DFT results

- CdTlPSe (R3m): PET-MAD-S 1.6 (machine-learned potential) G$_{Hill}$ 18.53 GPa, E$_{VRH}$ 49.61 GPa, c$_{11}$ 84.08 GPa, c$_{12}$ 37.36 GPa, c$_{13}$ 31.85 GPa, c$_{33}$ 89.91 GPa
- Mg$_{6}$S$_{5}$Se (C2/m, monoclinic): PET-MAD-S 1.6 (machine-learned potential) G$_{Hill}$ 53.54 GPa, E$_{VRH}$ 130.5 GPa, isotropic Poisson ratio (VRH) 0.219, polycrystalline P-wave velocity 7.113 km s⁻¹, transverse elastic wave velocity in the polycrystal 4.266 km s⁻¹, Debye temperature from elastic constants 535.0 K
- cadmium diarsenide (Pna2$_{1}$, orthorhombic): r²SCAN G$_{Hill}$ 22.55 GPa, E$_{VRH}$ 58.89 GPa, isotropic Poisson ratio (VRH) 0.306, polycrystalline P-wave velocity 3.907 km s⁻¹, transverse elastic wave velocity in the polycrystal 2.067 km s⁻¹
- Zn$_{3}$Ca$_{2}$ (Immm, orthorhombic): MACE-MPA-0 (machine-learned potential) G$_{Hill}$ 18.30 GPa, E$_{VRH}$ 47.41 GPa, isotropic Poisson ratio (VRH) 0.295, polycrystalline P-wave velocity 3.981 km s⁻¹, transverse elastic wave velocity in the polycrystal 2.146 km s⁻¹, Debye temperature from elastic constants 250.5 K
- LuIn3GaN5 (R3m): PET-OMat-S (machine-learned potential) G$_{Hill}$ 51.66 GPa, E$_{VRH}$ 136.1 GPa, c$_{11}$ 209.2 GPa, c$_{12}$ 86.85 GPa, c$_{13}$ 70.01 GPa, c$_{33}$ 245.2 GPa
- RbInO2 (R3m): MACE-MPA-0 (machine-learned potential) G$_{Hill}$ 36.78 GPa, E$_{VRH}$ 95.93 GPa, c$_{11}$ 157.8 GPa, c$_{12}$ 65.37 GPa, c$_{13}$ 30.50 GPa, c$_{33}$ 167.4 GPa
- AlZn$_{2}$YMg (I$\bar{4}$m2, tetragonal): PET-OMat-S (machine-learned potential) G$_{Hill}$ 18.66 GPa, E$_{VRH}$ 51.05 GPa, c$_{11}$ 70.79 GPa, c$_{12}$ 67.47 GPa, c$_{13}$ 51.62 GPa, c$_{33}$ 96.53 GPa
- NiMoTi$_{2}$ (P4/mmm, tetragonal): EAM (force field) G$_{Hill}$ 59.96 GPa, E$_{VRH}$ 157.3 GPa, c$_{11}$ 199.7 GPa, c$_{12}$ 112.6 GPa, c$_{13}$ 117.7 GPa, c$_{33}$ 164.9 GPa
- ordered BiPTe$_{2}$I$_{0.5}$Br$_{1.5}$ (Cm, monoclinic): PET-OMat-S+D3(BJ) (machine-learned potential) G$_{Hill}$ 10.00 GPa, E$_{VRH}$ 25.80 GPa, ω$_{max}$(Γ) of the simulation cell 283.7 cm⁻¹, ΔE$_{mix}$ vs. Pm BiPTe$_{2}$I$_{2}$ and Pm BiPTe$_{2}$Br$_{2}$ 1.896 meV/atom, isotropic Poisson ratio (VRH) 0.290
- Ca$_{2}$PI (R$\bar{3}$m, rhombohedral): PET-OMAD-S (machine-learned potential) G$_{Hill}$ 21.21 GPa, E$_{VRH}$ 52.62 GPa, c$_{11}$ 70.61 GPa, c$_{12}$ 19.38 GPa, c$_{13}$ 19.15 GPa, c$_{33}$ 50.75 GPa
- Ru$_{3}$Ti$_{5}$ (P4/mmm, tetragonal): MACE-MPA-0 (machine-learned potential) G$_{Hill}$ 83.18 GPa, E$_{VRH}$ 217.6 GPa, c$_{11}$ 357.8 GPa, c$_{12}$ 94.51 GPa, c$_{13}$ 112.3 GPa, c$_{33}$ 349.0 GPa
- L12 TiNi3 (Pm-3m): MACE-MPA-0 (machine-learned potential) G$_{Hill}$ 96.73 GPa, E$_{VRH}$ 250.1 GPa, c$_{11}$ 303.5 GPa, c$_{12}$ 150.4 GPa, c$_{44}$ 113.1 GPa, isotropic Poisson ratio (VRH) 0.293
- AuGaIn$_{2}$O$_{6}$ (P$\bar{1}$, triclinic): GGA-PBEsol G$_{Hill}$ 66.20 GPa, E$_{VRH}$ 175.6 GPa, isotropic Poisson ratio (VRH) 0.327, polycrystalline P-wave velocity 5.500 km s⁻¹, transverse elastic wave velocity in the polycrystal 2.791 km s⁻¹
- Pb$_{4}$MgTe$_{2}$S$_{2}$Se (C2/m, monoclinic): PET-OMAD-S (machine-learned potential) G$_{Hill}$ 23.47 GPa, E$_{VRH}$ 60.48 GPa, ω$_{max}$(Γ) of the simulation cell 221.9 cm⁻¹, isotropic Poisson ratio (VRH) 0.289, polycrystalline P-wave velocity 3.235 km s⁻¹, transverse elastic wave velocity in the polycrystal 1.764 km s⁻¹
- B1 barium monoxide: PET-OMAD-S (machine-learned potential) G$_{Hill}$ 38.11 GPa, E$_{VRH}$ 97.32 GPa, c$_{11}$ 132.6 GPa, c$_{12}$ 42.67 GPa, c$_{44}$ 34.13 GPa, isotropic Poisson ratio (VRH) 0.277; vs experiment: shear modulus = 36 GPa (cubic, single crystal, 298 K, Hill average from single-crystal moduli), C11 = 125.7 GPa (single crystal, 293 K, ultrasonic), C12 = 50 GPa, C44 = 35.5 GPa (single crystal, 293 K, ultrasonic), Poisson's ratio = 0.256 (rock salt, single crystal, 298 K, Hill average from single-crystal constants, ultrasonic pulse)
- Nb2Ir3 (Immm): MACE-MPA-0 (machine-learned potential) G$_{Hill}$ 95.67 GPa, E$_{VRH}$ 254.0 GPa, isotropic Poisson ratio (VRH) 0.328, polycrystalline P-wave velocity 4.836 km s⁻¹, transverse elastic wave velocity in the polycrystal 2.448 km s⁻¹, Debye temperature from elastic constants 325.2 K
- Cd2HgZnSeS3 (Pmm2): Stillinger-Weber (force field) G$_{Hill}$ 34.58 GPa, E$_{VRH}$ 88.49 GPa, ω$_{max}$(Γ) of the simulation cell 417.9 cm⁻¹, ΔE$_{mix}$ vs. Pmm2 Cd$_{2}$HgZnSe$_{4}$ and Pmm2 Cd$_{2}$HgZnS$_{4}$ 3.535 meV/atom, isotropic Poisson ratio (VRH) 0.280, polycrystalline P-wave velocity 4.464 km s⁻¹
- PdScAs (F$\bar{4}$3m, cubic): PET-OMat-S (machine-learned potential) G$_{Hill}$ 39.89 GPa, E$_{VRH}$ 105.4 GPa, c$_{11}$ 127.6 GPa, c$_{12}$ 82.96 GPa, c$_{44}$ 58.82 GPa, isotropic Poisson ratio (VRH) 0.321
- TaZn7 (Fm-3m): PET-OMat-S (machine-learned potential) G$_{Hill}$ 32.58 GPa, E$_{VRH}$ 87.32 GPa, c$_{11}$ 111.6 GPa, c$_{12}$ 80.64 GPa, c$_{44}$ 53.33 GPa, isotropic Poisson ratio (VRH) 0.340
- HgCd$_{5}$Te$_{6}$ (P31m, trigonal): PET-OMat-S (machine-learned potential) G$_{Hill}$ 12.91 GPa, E$_{VRH}$ 34.16 GPa, c$_{11}$ 50.90 GPa, c$_{12}$ 26.63 GPa, c$_{13}$ 18.88 GPa, c$_{33}$ 58.62 GPa
- Ag$_{2}$Ni (I4/mmm, tetragonal): GGA-PBEsol G$_{Hill}$ 44.95 GPa, E$_{VRH}$ 122.2 GPa, c$_{11}$ 209.4 GPa, c$_{12}$ 96.60 GPa, c$_{13}$ 132.7 GPa, c$_{33}$ 164.4 GPa
- Ni$_{2}$CaSi (Pmmn, orthorhombic): PET-OMat-S (machine-learned potential) G$_{Hill}$ 29.93 GPa, E$_{VRH}$ 78.82 GPa, isotropic Poisson ratio (VRH) 0.317, polycrystalline P-wave velocity 4.951 km s⁻¹, transverse elastic wave velocity in the polycrystal 2.565 km s⁻¹, Debye temperature from elastic constants 332.9 K
- BeCd$_{3}$S$_{2}$Te$_{2}$ (R3m, rhombohedral): GGA-PBEsol G$_{Hill}$ 18.14 GPa, E$_{VRH}$ 48.88 GPa, c$_{11}$ 79.23 GPa, c$_{12}$ 38.01 GPa, c$_{13}$ 36.81 GPa, c$_{33}$ 100.7 GPa
- SnInTe$_{3}$ (P$\bar{3}$1m, trigonal): HSE06+D3(BJ) G$_{Hill}$ 14.27 GPa, E$_{VRH}$ 37.61 GPa, c$_{11}$ 78.74 GPa, c$_{12}$ 29.04 GPa, c$_{13}$ 17.16 GPa, c$_{33}$ 43.34 GPa